Within ωB97M-V/SMD//B3LYP-D4, the first intermediate along the pathway for F⁻-induced breaking of the Si-O bond of Si(OSiH3)F2-OSiH3 in water, with Si(OSiH3)F2-OSiH3 as a SiO2 cluster model (2 further explicit waters, etchant at 1 mol/L, associative path; at this point: adduct) is found to have a Wiberg bond index (WBI) for the Si-O bond to the departing group of 0.69, a charge of the central Si in Knizia's intrinsic atomic orbital scheme of 1.99 e and a charge of the departing O atom in the intrinsic atomic orbital basis of -1.02 e.